DFT results

Task: estimate the PBEsol result for a neutral calcium interstitial (Ca_i) in Ca2CoPt3Si4 (No. 115) (30-atom cell, chemical potentials of the pure elements).
Answer: E_f 3.00 eV

Q: What does M11-L give for P substituting for S (site 1 of 2) in Ge3S2Se (P21/m) (25% P)?
A: The calculated largest gap near E_F is 0.422 eV and the calculated HOMO-LUMO gap is 0.000 eV.

Task: estimate the HSE06 result for the Ti3GaN (1 0 0) surface (No. 127) (8.5 Å thick layer).
Answer: work function φ 2.55 eV

Q: What does HSE06 give for a neutral strontium-on-gadolinium antisite (SrGd) in Sr2GdRuO6 (No. 14) (40-atom cell, chemical potentials of the pure elements) (remark: not the ground state; doubtful: it includes the strain energy of another functional's geometry)?
A: The E_f is 4.38 eV.

Q: What does r2SCAN give for a neutral nickel-on-germanium antisite (NiGe) (site 2 of 4) in Pt3Ni5Ge5Si3 (No. 8) (supercell size: 32 atoms) (remark: doubtful: the average over energy may be far from the value at the Fermi level itself, and can even change the other way)?
A: The electronic DOS in a window of about ±0.4 eV centered on the Fermi energy is 0.403 states/eV per atom.

Q: What does OFR2 give for IrCoGe4 (No. 123) (remark: doubtful: it includes the strain energy of another functional's geometry)?
A: The heat of formation is -0.16 eV per atom.

Task: estimate the PBEsol result for a neutral Pd vacancy in PdBiS (P213) (24-atom cell).
Answer: electronic DOS in a window of about ±0.4 eV centered on the Fermi energy 0.368 states/eV per atom

Q: What does HSE06 give for the La9Ga4 (1 0 1) surface (No. 87) (4.7 Å thick layer)?
A: The electronic DOS in a window of about ±0.2 eV centered on the Fermi energy is 1.213 states/eV per atom.

Task: estimate the r2SCAN result for an arsenic-for-tin substitution (AsSn) (next to 4 Si) in ordered Si0.5Ge0.25Sn0.25 (No. 1) (1 out of 8).
Answer: calculated HOMO-LUMO gap 0.000 eV

Q: What does HSE06 give for a (010)-oriented slab of Y2Ni2Sn (thickness t ≈ 11 Å)?
A: The electronic DOS in a window of about ±0.2 eV centered on the Fermi energy is 0.476 states/eV per atom.

Task: estimate the r2SCAN result for a palladium-for-platinum substitution (PdPt) (9-fold site) in BaPt3As (No. 15) (1 out of 18).
Answer: electronic DOS in a window of about ±0.4 eV centered on the Fermi energy 0.441 states/eV per atom

Q: What does PBEsol give for a niobium-for-hafnium substitution (NbHf) (site 1 of 3) in Hf5RuZn4 (No. 123) (1 out of 20) (remark: doubtful)?
A: The substitution energy E_sub is 0.60 eV.

Q: What does HSE06 give for an antimony-for-tellurium substitution (SbTe) in ordered InTe0.25S0.75 (No. 6) (1 out of 4) (remark: doubtful: it includes the strain energy of another functional's geometry)?
A: The substitution energy E_sub is 1.84 eV.

Q: What does HSE06 give for Zn6S2SeTe3 (Cm)?
A: The a is 15.29 Å, the length of lattice vector b is 4.127 Å and the lattice constant c is 9.825 Å.

Q: What does PBEsol give for TiNi5 (Cmmm)?
A: The lowest optical phonon frequency at Γ (imaginary shown as negative) is 185.8 1/cm.

Q: What does HSE06 give for ZrSi2O6 (No. 15)?
A: The a is 9.917 Å, the length of lattice vector b is 9.189 Å and the lattice constant c is 5.384 Å.

Q: What does PET-MAD-S 1.6 (machine-learned potential) give for the Ba2Pt2Al (11-20) surface (No. 166) (8.7 Å thick layer)?
A: The surface energy γ is 0.67 J m⁻².

Q: What does r2SCAN give for TaVMo (P4/nmm)?
A: The heat of formation is -0.08 eV per atom.

Q: What does r2SCAN give for a neutral Ni vacancy (11-fold site) in Fe2Ni7 (P-62m) (27-atom cell, Ni-rich)?
A: The E_f is 1.53 eV.

Q: What does OFR2 give for Mn2CoAl (No. 216) (remark: doubtful: the moment doesn't fit the electron count, so bands are partly filled on this k-mesh)?
A: The maximum site-projected spin moment is 3.459 μ_B.

Q: What does HISS give for a neutral palladium-on-rhodium antisite (PdRh) (next to 3 In, 1 Pd, 3 Rh and 4 Y) in Y2Rh3PdIn2 (No. 156) (supercell size: 32 atoms)?
A: The electronic DOS in a window of about ±0.4 eV centered on the Fermi energy is 0.422 states/eV per atom.

Task: estimate the HSE06 result for a neutral silver interstitial (Ag_i) in AgBiOSe (No. 129) (32-atom cell, chemical potentials of the pure elements) (remark: doubtful: it includes the strain energy of another functional's geometry).
Answer: E_f 2.26 eV

Task: estimate the r2SCAN result for a neutral C interstitial in RuCu2Al3 (P4/mmm) (24-atom cell).
Answer: maximum host-atom displacement 0.385 Å

Task: estimate the r2SCAN result for Co substituting for Cr (12-fold site) in Cr (Pm-3n) (1 in 32).
Answer: electronic DOS in a window of about ±0.4 eV centered on the Fermi energy 0.791 states/eV per atom